First-principles data

With RPBE at r2SCAN's lattice, we obtain for a pair made of substitutional F on the O site and H in an interstitial position in baddeleyite-type hafnium dioxide (charge state -2, 4-fold coordinated O site, C1 symmetry) a shortest H–Hf bond length at the defect of 1.918 Å and a shortest F–Hf bond length at the defect of 2.099 Å.
Calculations on the reaction [In(H2O)6]³⁺ + C3H6NO3⁻ ⇌ [In(C3H6NO3)(H2O)4]²⁺ + 2 H2O in aqueous solution (ligand, in any protonation state: L-serinate) with LC-ωPBE-D3(BJ)/SMD//B3LYP-D4 with no outer waters (remark: the same calculation in ωB97M-V/SMD missed its lab check; the method's mean absolute error on like measurements is 8.8 log units) yield a common logarithm of the equilibrium binding constant at 25 °C of 20.2.
Calculations on the fcc Cu(001) / 15.6 O atoms per nm² / fcc Cu(001) junction (listed from the bottom up, close-packed rows parallel) with r2SCAN + Landauer transport (remark: this method missed its lab check on sharp joins of pure metals; an idealized interface; it has moments that may be an artifact; a lower structure may exist) yield a resistance-area product of 3.88 fΩ m², a mean electron reflection probability of 81.2 % and an area-normalised Landauer conductance, G/A of 0.2093 ×10¹⁵ S/m².
Calculations on CaPtSi (calcium platinum silicide) [Pnma] (r²SCAN geometry, b < a < c setting) with r2SCAN + Boltzmann transport with a constant relaxation time (remark: this method missed its lab check on Hall coefficients for a constant mean free path; a component's sign depends on the scattering that is assumed) yield a weak-field ordinary Hall coefficient at 295 K with the magnetic field along the a axis of 3.57 ×10⁻¹⁰ m³/C, an ordinary low-field Hall coefficient RH for B ∥ b at 295 K (negative for electrons) of -2.26 ×10⁻¹⁰ m³/C, a weak-field ordinary Hall constant at 295 K for a c-axis field (positive if hole-like) of 1.25 ×10⁻¹⁰ m³/C and an ordinary ⟨RH⟩ (295 K, B → 0, orientation average) of 0.850 ×10⁻¹⁰ m³/C.
Calculations on an O atom (bonded to 2 Ga and 1 Zn; 2.87 Å from the defect) at an O vacancy (charge 0; the missing O was bonded to 2 Ga and 1 Zn; nearest metals Ga at 1.5 Å, Ga at 1.8 Å, Zn at 2.7 Å, Ga at 3.4 Å and Zn at 3.5 Å) in amorphous indium gallium zinc oxide with an atomic ratio of In:Ga:Zn = 1:3:2 with DFT-r2SCAN (remark: such values missed their lab check; a learned potential made the glass; the sign means little, as η is near 1) yield a ¹⁷O quadrupolar coupling constant C_Q of 3.78 MHz and a ηQ of 0.92.
Calculations on RhAl deposition on RhAl(110) (mixed Al/Rh termination) by two-step RhH(PF3)4–Al(CH3CH(CH2)CH3)3 thermal ALD cycles (doses: 10 Pa for 2 s then 100 Pa for 10 s, with 5 s purges) with a mean-field microkinetic model on r2SCAN+rVV10//rev-vdW-DF2 (worse than guessing on published processes) (remark: this model missed its lab check; growth from the precursor alone may be false; saturation is unsure, as dense layers rebuild the surface; no growth of RhAl, with solid Rh2P favoured; that may be false, as this functional puts deposition too far uphill; not yet steady) yield a net growth per cycle (GPC) of Al at 100 °C of 0.00 atoms/nm² and a net growth per cycle (GPC) of Rh at 100 °C of 0.10 atoms/nm².
Calculations on an H2O impurity (one molecule, intact or as two OH) in underdense amorphous InGaZnO4 (4.75 g/cm³) (at a site beside a void where it rests at charge 0 as two hydroxyls, with O bonded to Zn at 2.08 Å, Zn at 2.13 Å, Zn at 2.16 Å, and O bonded to Zn at 1.99 Å, In at 2.12 Å) with DD-PBE0 (remark: a learned potential made the glass; not checked against measurements, and a related check on crystals missed; one site in one model) yield a relative energy of the two-OH form (intact molecule taken as zero) of -1.12 eV.
With transition-state theory with Eckart tunneling on ωB97M-V//ωB97X-D3(BJ), we obtain for the gas-phase ligand exchange WH2Cp2 + SiH2Cl2 → WHCp2Cl + SiH3Cl (remark: not checked against measurements) a log₁₀ of the second-order rate constant (cm³ molecule⁻¹ s⁻¹) in the infinite-pressure limit at 100 °C of -34.6, a log₁₀ of the second-order rate constant (cm³ molecule⁻¹ s⁻¹) in the infinite-pressure limit at 200 °C of -30.3, a log₁₀ of the second-order rate constant (cm³ molecule⁻¹ s⁻¹) in the infinite-pressure limit at 300 °C of -27.5 and a log₁₀ of the second-order rate constant (cm³ molecule⁻¹ s⁻¹) in the infinite-pressure limit at 400 °C of -25.5.
With ωB97M-V//r2SCAN+rVV10, we obtain for the reaction In* + GaCl3(g) → [1 Ga in In's place]* + InCl3(g) at a top In atom (originally bonded to 5 O) on bare bixbyite In2O3(111) (1.78 nm² cell) (remark: not checked against measurements) a calculated reaction energy of the conversion reaction of 0.24 eV.
With transition-state theory on ωB97M-V//r2SCAN+rVV10, we obtain for the reaction C5H9O2* + H2 → tBuCOOH + H* at a full inhibitor layer of pivalic acid (bound by tBuCOOH + OH* → C5H9O2* + H2O; 2.8 per nm²) on a-SiO2 slab with 4.1 surface OH per nm² (1.45 nm² surface unit cell, gas-phase pressure of 10 Pa) (remark: r2SCAN+rVV10 missed its lab check on layers' densities and losses; one patch of a glass that a learned potential made; the loss may only thin the layer; the slab has a lower form) a base-10 logarithm of the per-site net rate in s⁻¹ at 150 °C, assuming no competing reactions of -21.7, a base-10 logarithm of the per-site net rate in s⁻¹ at 250 °C, assuming no competing reactions of -17.2, a base-10 logarithm of the per-site net rate in s⁻¹ at 350 °C, assuming no competing reactions of -14.1 and a base-10 logarithm of the per-site net rate in s⁻¹ at 450 °C, assuming no competing reactions of -11.8.
Calculations on W (tungsten) [Im-3m] with PBEsol on rescaled r2SCAN geometries (remark: not checked against measurements) yield an area-normalized bulk ballistic conductance G_bal/A along [1-21] at 300 K of 0.944 ×10¹⁵ S/m².
With PBE0-D3(BJ), we obtain for the gas-phase reaction Ta(OtBu)5 → Ta(OtBu)4 + OtBu a Ta-L bond length in the reactant (L = leaving ligand, bound through O) of 1.925 Å, a total Mayer-Wiberg bond order to the leaving ligand of 0.87, a relaxed bond stiffness (inverse compliance) of the bond being cleaved of 315 N/m, a Bader charge of the leaving ligand in the reactant of -0.62 e and a bond snapping energy (electronic, unrelaxed fragments) of 533 kJ/mol.
Calculations on the F_O defect in a-Ga-Zn-O (Ga/Zn = 1/5) (O site originally coordinated by Ga (1.82 Å) and three Zn (1.94, 2.07, 2.11 Å), EF at the CBM, referenced to ½F2 and ½O2) with DD-PBE0 (remark: a learned potential made the glass; not checked against measurements; one site in one model; the ion has left its site, so it's more like an interstitial near a neutral vacancy) yield a formation energy in charge state -1 of 0.12 eV.
Calculations on [Al(HSO4)(H2O)5]²⁺ in aqueous solution (octahedral, singlet, ligand bound by 1 sulfuryl O, protonated at sulfuryl O; ligand, in any protonation state: sulfate) with B3LYP-D4/C-PCM with 12 explicit outer waters (remark: a species often fell apart among outer waters) yield a mean bond length from Al to the ligand's sulfuryl O of 1.904 Å, an average Al–Ow bond distance of 1.909 Å, a number of H-bonds donated by the solute to the outer waters of 10 and a no. of H-bonds accepted from outer H₂O of 1.
With rev-vdW-DF2//r2SCAN+rVV10, we obtain for the etch step HCl(g) → Cl (on 1 Ga) + H (on 1 N) (HCl splitting its H-Cl bond, starting over Ga and N) on bare GaN(10-10) slab (simulation cell of 0.99 nm²) (remark: not checked against measurements) a ΔE_rxn from isolated reactants to product of -2.89 eV.
Calculations on the reaction O-H* + butanal → O-(butanal·H)* on OH-covered Cu2O(100) (5.6 bridging OH per nm²), a model for native Cu oxide (1.43 nm² surface unit cell, gas-phase pressure of 10 Pa) with transition-state theory on HSE06-D3(BJ)//r2SCAN+rVV10 (remark: r2SCAN+rVV10 missed its lab check on sticking probabilities) yield an Arrhenius activation energy for reaction from the adsorbed state (250 °C) of 1.41 eV, a log10 of the rate constant from the adsorbed state in s⁻¹ at 250 °C of -1.7, a log10 kr (reverse reaction, kr in s⁻¹) at 250 °C of -2.7 and a log10 of the one-way (forward) rate per site in s⁻¹ at 250 °C, with no reverse reaction of -7.9.